DFT results

formula & symmetry & system & method & remark & result \\
\hline
K2MgCoH6 & P-3, #147 & neutral lithium interstitial defect, supercell of 30 atoms & DFT-PBEsol & - & DOS within ~0.4 eV of EF 0.258 states/eV per atom \\
(110)-oriented Cd2SPo surface & I-42d, #122 & film thickness 4.4 Å & optB88-vdW & - & theoretical Eg (direct) 2.030 eV \\
MgBi2Te4 & R-3m & - & PET-OMat-S+D3(BJ) (machine-learned potential) & - & V/N 31 Å3/atom \\
NaHgPbSb & F-43m, #216 & selenium at the antimony position, 1 out of 8 & DFT-PBEsol & - & substitution energy -0.5 eV \\
Ca3Pd9B2Ge & P-3, #147 & lanthanum at the calcium position (12-fold site), 1 out of 9 & DFT-HSE06 & - & substitution energy -0.5 eV \\
Cd4S2TeSe & I-4, #82 & - & Stillinger-Weber (force field) & - & vt (polycrystal) 2.422 km s⁻¹; θD from the mean sound velocity 264.9 K \\
(001)-oriented LaZnGa3 surface & P21/m, #11 & film thickness 22.8 Å & DFT-PBEsol & - & DOS within ~0.2 eV of EF 0.348 states/eV per atom \\
Nb4SiBi2 & I4/mcm & (101) surface, 11.1 Å film & DFT-PBEsol & - & surface energy per unit area 1.8 J m⁻² \\
CdHg4Se3Te2 & Cm, #8 & neutral missing mercury atom (site 1 of 4), 30 atoms per supercell, pure elements as reference & BLYP & doubtful & ΔEf 2.1 eV \\
fluorite-type PtSn2 & - & vanadium at the platinum position, 1 out of 8 & SevenNet-0 (machine-learned potential) & - & substitution energy 1.3 eV \\
ilmenite-type NaMnCl3 & - & - & r²SCAN+rVV10 & - & maximum site-projected spin moment 4.518 μB \\
Ge9Si7 & R3m & P substituting for Ge (site 6 of 9), 1 in 27 & DFT (LDA) & - & theoretical width of the largest electronic gap close to EF 0.279 eV; theoretical energy gap between occupied and unoccupied states 0.000 eV \\